| Crystal | Symmetry | Case | Functional | Remark | Result |
|---|---|---|---|---|---|
| SnGa2MgN4 | P-421c | - | r2SCAN meta-GGA | - | G 82 GPa; Young's modulus E 211 GPa |
| Ni26Pt6Ge30BAs | Pm | (001) surface, no spin | r2SCAN meta-GGA | - | surface formation energy 1.3 J/m² |
| Pt2AuAl | P4/mmm | - | r2SCAN meta-GGA | - | bulk modulus 199 GPa |
| bixbyite-type Zr2ON2 | Ibca | - | r2SCAN meta-GGA | - | theoretical band-gap energy 2.0 eV |
| BaC3F | P-3m1 | - | r2SCAN, for its lowest face | - | E_surf 0.33 J/m²; work function 1.32 eV |
| HfAl7NiAg7Te16 | P2 | - | HSEsol | - | ΔHf -0.4 eV atom⁻¹ |
| AgMo2P3O12 | C2/c | - | r2SCAN+rVV10 | - | ΔHf -2.1 eV atom⁻¹ |
| RuCr3O6(112) surface | C2 | - | r2SCAN meta-GGA | may be polar | surface formation energy 1.9 J/m² |